First-principles data

Within transition-state theory on r2SCAN+rVV10, the reaction C5H7N2* + H2 → IMe + H* at a full inhibitor layer of 1,3-dimethylimidazol-2-ylidene (bound by IMe → C5H7N2* + ½ H2; 3.4 per nm²) on bare W(110) (1.48 nm² cell, gas at 10 Pa) (remark: this method missed its lab check on layers' densities and losses; the saddle may be that of another motion) is found to have an Arrhenius activation energy Ea with the adsorbed state as initial state, T = 250 °C of 0.35 eV, a log10 of the pre-exponential factor for the reaction from the adsorbed state in s⁻¹ at 250 °C of 10.1, a log10[k(250 °C)/s⁻¹] for the adsorbed precursor state reacting of 6.8, a common logarithm of the rate coefficient for the reverse process (per second) at 250 °C of 7.6 and a log10 of the reaction probability per surface collision at 250 °C of -12.7.